- Hf₄NiGe (I422): r²SCAN D(E) averaged from about 0.2 eV below to about 0.2 eV above EF 1.090 states/eV per atom
- Cu₈Ge (I4/mmm), (100) slab, 7.6 Å thick: r²SCAN D(E) averaged from about 0.2 eV below to about 0.2 eV above EF 0.345 states/eV per atom